Simulation summary

Task: estimate the PET-OMat-S (machine-learned potential) result for AuAg2Sn [P4/mmm, #123].
Answer: E_form -0.05 eV/atom

Task: estimate the r2SCAN meta-GGA result for PtAl3 [P63/mmc].
Answer: E_form -0.52 eV/atom

Task: estimate the HSE06 hybrid DFT result for SrAgBi [P6_3mc, #186].
Answer: E_form -0.72 eV/atom

Q: What does MS-B86bl give for Be2Ta [P6/mmm, #191]?
A: The E_form is -0.18 eV/atom.

Q: What does DFT-LDA give for AuCuSb [F-43m]?
A: The E_form is 0.21 eV/atom.

Q: What does r2SCAN meta-GGA give for NbRuAl [Cmcm, #63]?
A: The E_form is -0.46 eV/atom.

Q: What does PET-OMAD-S (machine-learned potential) give for RbLi2SeCl [I4mm, #107]?
A: The E_form is -1.48 eV/atom.

Q: What does DFT-LDA give for HfTi2SnC4 [P3m1, #156] (remark: doubtful: it includes the strain energy of another functional's geometry)?
A: The E_form is 0.06 eV/atom.

Task: estimate the HSE06 hybrid DFT result for SrZn5 [P6/mmm, #191].
Answer: E_form -0.14 eV/atom

Q: What does r2SCAN meta-GGA give for CuHg2InTe4 [I-42m, #121]?
A: The E_form is -0.28 eV/atom.

Task: estimate the r2SCAN meta-GGA result for Hg2Ge2Bi3As [C2, #5].
Answer: E_form 0.15 eV/atom

Q: What does DFT-LDA give for CoNi3Mn2 [P3m1, #156] (remark: doubtful: it includes the strain energy of another functional's geometry)?
A: The E_form is 0.20 eV/atom.

Task: estimate the MACE-MPA-0 (machine-learned potential) result for LiCuZnSnS2Se2 [P1, #1].
Answer: E_form -0.64 eV/atom

Task: estimate the GGA-PBEsol result for SrInSnH [P3m1, #156].
Answer: E_form -0.43 eV/atom

Task: estimate the r2SCAN meta-GGA result for HfAu2Cu [P4/mmm].
Answer: E_form -0.31 eV/atom

Q: What does HSE06 hybrid DFT give for ordered Mg0.5Cd0.5S [P4/mmm, #123]?
A: The E_form is -1.09 eV/atom.